compound	space group	case	method	remark	result
BiPd₆La	#123	Vac_La[0] center, 32-atom supercell	HLE17	-	electronic DOS in a window of about ±0.4 eV centered on the Fermi energy 0.376 states/eV per atom
WTiZr₃Si₃	#188	Sc_Ti center, 1/4 substitution	DFT-PBEsol	-	electronic DOS in a window of about ±0.4 eV centered on the Fermi energy 0.605 states/eV per atom
Zn₂PtCo	#123	Zn_Co[0] center, 32-atom supercell	DFT-r2SCAN	-	electronic DOS in a window of about ±0.4 eV centered on the Fermi energy 0.320 states/eV per atom; spin polarization around the Fermi energy -11.69 %; total spin moment per cell 10.29 μB; largest single-site spin moment (m_max) 1.701 μB
In₂La₆N	#225	O_N center, 1/4 substitution	DFT-r2SCAN	-	electronic DOS in a window of about ±0.4 eV centered on the Fermi energy 0.941 states/eV per atom
Pt₂Ta	#71	-	TM	-	electronic DOS in a window of about ±0.4 eV centered on the Fermi energy 0.520 states/eV per atom
Cu₃PdLa₂As₄	#21	Au_Cu center (4-fold site), 1/9 substitution	DFT-r2SCAN	-	electronic DOS in a window of about ±0.4 eV centered on the Fermi energy 0.312 states/eV per atom
AuHf₃N	#221	-	vdW-DF-C09	-	electronic DOS in a window of about ±0.4 eV centered on the Fermi energy 0.547 states/eV per atom
La3Rh18Ga2Si10	C2	close pair	DFT-r2SCAN	-	electronic DOS in a window of about ±0.4 eV centered on the Fermi energy 0.362 states/eV per atom; energy of the pair relative to the two isolated defects 0.003 eV
Al₆Cu₂NiPt	#156	Vac_Cu[0] center (next to 8 Al and 3 Pt), 30-atom supercell	DFT-PBEsol	-	electronic DOS in a window of about ±0.4 eV centered on the Fermi energy 0.216 states/eV per atom
YSc2Al	P4/mmm	La substituting for Y, 1 in 8	r2SCAN+SOC	-	electronic DOS in a window of about ±0.4 eV centered on the Fermi energy 1.172 states/eV per atom
Mo₂V₃TiHf	#12	-	PBEsol+SOC	-	electronic DOS in a window of about ±0.4 eV centered on the Fermi energy 1.355 states/eV per atom
BiBa₄Se₂	#141	Vac_Bi[0] center, 28-atom supercell	BEEF-vdW	doubtful: the average over energy may be far from the value at the Fermi level itself, and can even change the other way	electronic DOS in a window of about ±0.4 eV centered on the Fermi energy 0.822 states/eV per atom
Mo₁₃Nb₃	#221	-	vdW-DF2	-	electronic DOS in a window of about ±0.4 eV centered on the Fermi energy 0.545 states/eV per atom
Pd5Au2Zn2	C2/m	-	optPBE-vdW	-	electronic DOS in a window of about ±0.4 eV centered on the Fermi energy 0.510 states/eV per atom
Al₆Cu₃Ag	#156	-	DFT (LDA)	-	electronic DOS in a window of about ±0.4 eV centered on the Fermi energy 0.289 states/eV per atom
HfGe	#225	-	sX-LDA	-	electronic DOS in a window of about ±0.4 eV centered on the Fermi energy 0.218 states/eV per atom